| Formula | Space group | System | Theory | Remark | Reduction of the lattice thermal conductivity at 300 K [%] | Added thermal resistivity at 300 K [m K/kW] |
|---|---|---|---|---|---|---|
| zinc blende GeSi | - | cobalt dopant on a germanium site, ordered model, neutral, 1 unpaired electron, 1e20 defects/cm³ | PBEsol (partly with r²SCAN force constants) + T-matrix and Boltzmann transport | the same calculation in r2SCAN missed its lab check; leaves out scattering by the defect's spin or reorientation; rough, as its electronic state depends on the k-points; the real, disordered material conducts heat much less well | 71 | 23 |
| beta-carborundum | - | manganese dopant on a silicon site, neutral, 3 unpaired electrons, 1e20 defects/cm³ | HSE06 (partly with r²SCAN force constants) + T-matrix and Boltzmann transport | the same calculation in r2SCAN missed its lab check; leaves out scattering by the defect's spin or reorientation; rough, as its electronic state depends on the k-points; rough, as a distortion around the defect is nearly unstable | 84 | 9.9 |
| IGZO | R3m, rhombohedral | iridium dopant on a zinc site, ordered model, charge +3, no free-carrier scattering, 1e20 defects/cm³, averaged over directions | HSE06 (partly with r²SCAN force constants) + T-matrix and Boltzmann transport | the same calculation in r2SCAN missed its lab check on dopants that give free carriers; the defect's scattering is probably a little low; the real, disordered material conducts heat much less well; probably a little high, from the phonon mesh | 33 | 20 |